First-principles data

When Nb₂WO₆ (No. 136) is calculated with PET-OMat-S (machine-learned potential), the average volume per atom is 12 Å3/atom.
We ran PW91 on W₂RuIrO₈ (No. 35) and found that its average volume per atom is 11 Å3/atom.
When Al₂InGaO₆ (No. 146) is calculated with rSCAN, the average electron effective mass is 0.31 m_e.
We ran PET-OMat-S+D3(BJ) (machine-learned potential) on CaCdBr₄ (No. 10) and found that its lowest optical-branch frequency at the BZ center (negative for an imaginary mode) is 46.48 cm⁻¹.
When NbZrSiO₆ (No. 156) is calculated with GGA-PBE, the mass density is 5.688 g/cm^3, the ⟨dNN⟩ is 1.989 Å, the unit cell dimension a is 3.566 Å, the unit-cell edge length c is 8.171 Å and the ⟨dNN⟩ (Si site, 8-fold coordination) is 2.039 Å.
We ran GGA-PBE on an ultrathin sheet of TeMoO₆ (same cell size and shape as WMoO₆) and found that its ⟨dNN⟩ is 1.847 Å, its z_max − z_min of the atomic positions is 6.789 Å and its ⟨dNN⟩ (Te site, 5-fold coordination) is 1.957 Å.
When SiC (No. 25) (-1.2% equibiaxial strain in (010)) is calculated with SevenNet-0 (machine-learned potential), the strain energy is 2.315 meV per atom and the average of the two in-plane principal stresses (tension taken as positive) is -2.860 GPa.
We ran LAK on SrPbPBr (No. 25) and found that its E_form is -1.0 eV atom⁻¹.
We ran MACE-MPA-0 (machine-learned potential) on Al₃FeCo₂Ni₂ (No. 107) (uniaxial [100] strain of -0.8%) and found that its strain energy is 0.470 meV per atom and its longitudinal stress in uniaxial tension (+) or compression (−) is -1.567 GPa.
When Sr2BiNbO6 (P4/mmm) (at 20 GPa) is calculated with AM05, the D(E) averaged from about 0.2 eV below to about 0.2 eV above EF is 0.186 states/eV per atom.
We ran PW91 on Ta₃CN₂ (No. 25) and found that its D(E) averaged from about 0.4 eV below to about 0.4 eV above EF is 0.233 states/eV per atom.
We ran GGA-PBEsol on CdHgS2 (Cm) and found that its mass density is 6.255 g/cm^3, its ⟨dNN⟩ is 2.529 Å, its unit cell dimension a is 21.47 Å, its b-axis lattice constant is 4.142 Å, its unit-cell edge length c is 7.164 Å and its lattice parameter β (conventional cell) is 109.4 °.